We ran hybrid DFT (HSE06) on near-interfacial Si-site C in the SiO2/4H-SiC(1-100) system (1.1 Å into the 4H-SiC from interface 1, at a site bonded to 3 C + 1 O) (remark: one site in one model; this method missed its lab check) and found that its isotropic C-13 hyperfine coupling of the atom with the most spin (charge state -1) is 126.8 MHz.